r2SCAN predicts that BaAgAl2 (R-3m) has a plasma frequency of 4.15 eV, a rms Fermi velocity of 6.42 ×10⁵ m/s, a resistivity times mean free path of 20.4 ×10⁻¹⁶ Ω m², a lowest plasma frequency of 2.82 eV, a highest plasma frequency of 4.67 eV and a resistivity times mean free path along best axis of 17.0 ×10⁻¹⁶ Ω m². r2SCAN+rVV10 gives PdPt4Te8 (R-3m) a mean Bader charge (Pd) of -0.13 e, a mean Bader charge (Pt) of -0.41 e and a mean Bader charge (Te) of 0.22 e. r2SCAN predicts that Ba2Sr3Zn7 (P-62m) has a resistivity times mean free path along worst axis of 59.8 ×10⁻¹⁶ Ω m² and a spin polarisation of current of -9 %. r2SCAN gives Cu6GaO8 (Fm-3m) an interband ε2 (0.5 eV) of 12, an interband ε2 (0.75 eV) of 14, an interband ε2 (1 eV) of 9.4, an interband ε2 (1.25 eV) of 6.4, an interband ε2 (1.5 eV) of 5.4 and an interband ε2 (2 eV) of 2.7. r2SCAN predicts that L11 PtAg has an absorption of a small sphere in water (400 to 700 nm) of 21 μm²/μm³ and an absorption of a small sphere in water (700 to 1350 nm) of 3.8 μm²/μm³. r2SCAN gives Zr6ON (R32) an elastic constant (C11) of 222 GPa, an elastic constant (C12) of 108 GPa, an elastic constant (C13) of 91.4 GPa, an elastic constant (C33) of 229 GPa, an elastic constant (C44) of 76.2 GPa and an elastic constant (C14) of -11.5 GPa. r2SCAN+U gives Co2PaO6 (P-31m) a nearest neighbours (Co–O) of 1.87 Å and a nearest neighbours (Pa–O) of 2.19 Å. r2SCAN predicts that CaPt2Ge2 (P4/nmm) has an interband ε2 (3 eV) of 6.5 and an interband ε2 (5 eV) of 6.8. r2SCAN+U gives AgFeO3 (R-3) a resistivity times mean free path along worst axis of 133 ×10⁻¹⁶ Ω m² and a spin polarisation of current of 100 %. r2SCAN+U gives Co(BF4)F (C2/c) a magnetic moment of 0.00 μB/atom. r2SCAN gives Ti8FeRh3 (P4/mmm) a states at the Fermi level per eV per atom of its element (Ti 3d) of 0.54, a states at the Fermi level per eV per atom of its element (Fe 3d) of 0.51 and a states at the Fermi level per eV per atom of its element (Rh 4d) of 0.18. r2SCAN gives Ti4SiP (P4/mcc) a mean Bader charge (Ti) of 0.83 e, a mean Bader charge (Si) of -1.67 e and a mean Bader charge (P) of -1.66 e. HSE06 predicts that RaHI (P4/nmm) has a theoretical least direct gap of 3.83 eV, a theoretical band gap with spin-orbit coupling of 3.68 eV and a theoretical least direct gap with spin-orbit coupling of 3.68 eV. r2SCAN gives Mg6AuZn2 (P-3m1) a nearest neighbours (Mg–Au) of 2.70 Å and a nearest neighbours (Mg–Zn) of 2.77 Å. r2SCAN gives BaAg3Ga2 (P6/mmm) a nearest neighbours (Ag–Ga) of 2.75 Å and a nearest neighbours (Ba–Ga) of 3.45 Å. r2SCAN gives Th2MgRuTl (P2_1/m) a colour CIELAB (L*) of 81, a colour CIELAB (a*) of -1, a colour CIELAB (b*) of 3 and a colour CIELAB (C*) of 3. r2SCAN+rVV10 predicts that LiTl3Pa2Se6 (C2/m) has an energy above hull of 42 meV/atom, a cohesive energy of 4.37 eV/atom, a density of 7.45 g/cm³ and a formation energy with spin-orbit coupling of -1.114 eV/atom. r2SCAN gives CoIr (I4_1/amd) a states at Fermi level with spin-orbit coupling of 0.99 per eV per atom and a cohesive energy with spin-orbit coupling of 5.46 eV/atom. r2SCAN+rVV10 gives CdSnSbAs (I2_12_12_1) a theoretical band gap of 0.00 eV. r2SCAN predicts that ZrFe5B2 (Immm) has a theoretical band gap of 0.00 eV. r2SCAN gives ZnAlON (Pca2_1) a gap slope with pressure of 26.9 meV/GPa, a theoretical gap slope with log volume of -3.67 eV, a theoretical least direct gap slope with log volume of -3.66 eV and a hydrostatic bulk modulus of 137 GPa. r2SCAN+U gives CuNiTeO6 (P4_2nm) a magnetisation of 0.13 T and a spin polarisation at Fermi level of -100 %. r2SCAN predicts that Fe3Rh4Al (Pmmm) has a magnetisation of 1.44 T and a spin polarisation at Fermi level of -75 %. r2SCAN+rVV10 predicts that RbYI4 (C2/c) has an electrons per atom (filled shells, Rb 4p) of 6.0, a band centre from the valence band top (filled shells, Rb 4p) of -9.92 eV, an electrons per atom (filled shells, Y 4d) of 1.8, an electrons per atom (filled shells, I 5p) of 5.4 and a band centre from the valence band top (filled shells, I 5p) of -1.19 eV. r2SCAN gives YTaN2 (R-3m) a nearest neighbours (Ta–N) of 2.21 Å and a nearest neighbours (Y–N) of 2.40 Å. r2SCAN predicts that SmNi2As2 (P4/nmm) has an electrons per atom (filled shells, Sm 5d) of 2.3, an electrons per atom (filled shells, Ni 3d) of 8.9, a band centre from the Fermi level (filled shells, Ni 3d) of -2.22 eV, an electrons per atom (filled shells, As 4s) of 1.6, a band centre from the Fermi level (filled shells, As 4s) of -12.00 eV and an electrons per atom (filled shells, As 4p) of 3.7. r2SCAN predicts that Y6Ge2Se3S (C2/m) has a formation energy of -1.83 eV/atom. r2SCAN gives TiNb3 (P4/mmm) an interband ε2 (0.5 eV) of 148, an interband ε2 (0.75 eV) of 55, an interband ε2 (1 eV) of 31, an interband ε2 (1.25 eV) of 22, an interband ε2 (1.5 eV) of 17 and an interband ε2 (2 eV) of 13. r2SCAN gives Sc6CoAg2 (Amm2) a magnetic moment of 0.22 μB/atom. r2SCAN predicts that Cu3InTiSe4 (P2_1/m) has an electron effective mass of 1.20 m_e. r2SCAN predicts that Sc5PdIn4 (P4/mmm) has a mean Bader charge (Sc) of 1.35 e, a mean Bader charge (Pd) of -1.73 e and a mean Bader charge (In) of -1.26 e. r2SCAN+U predicts that BaYCuFeO5 (P4mm) has an energy above hull of 0.0 meV/atom and a density of 6.10 g/cm³.